Within DFT (PBE), NiAl5 [Cmmm] is found to have a near-Fermi-level density of states (DOS, window half-width ≈ 0.4 eV) of 0.447 states/eV per atom.
Within AM05, Si₂SnGe [#123] is found to have a near-Fermi-level density of states (DOS, window half-width ≈ 0.4 eV) of 0.578 states/eV per atom.
The neutral Cu vacancy in SrCuP [#194] (periodic cell with 24 atoms) was studied in SCAN, where its near-Fermi-level density of states (DOS, window half-width ≈ 0.4 eV) equals 0.153 states/eV per atom.
Within optB88-vdW, Ti₆Ni₇Ga₁₆ [#225] is found to have a near-Fermi-level density of states (DOS, window half-width ≈ 0.4 eV) of 0.445 states/eV per atom.
The neutral Al vacancy (4-fold site) in Ba₅Al₅Pb [#187] (periodic cell with 33 atoms) was studied in MS2, where its near-Fermi-level density of states (DOS, window half-width ≈ 0.4 eV) equals 0.422 states/eV per atom.
Within DFT (LDA), Ni substituting for Pt in Pt2Si [I4/mmm] (1 in 16) is found to have a near-Fermi-level density of states (DOS, window half-width ≈ 0.4 eV) of 0.289 states/eV per atom.
Within DFT (PBEsol), MgYRu [#63] is found to have a near-Fermi-level density of states (DOS, window half-width ≈ 0.4 eV) of 0.940 states/eV per atom.
An Al-on-Sn substitution in TaSnSe₄ [#164] (substituted fraction x = 1/4) was studied in DFT (PBE), where its near-Fermi-level density of states (DOS, window half-width ≈ 0.4 eV) equals 0.386 states/eV per atom.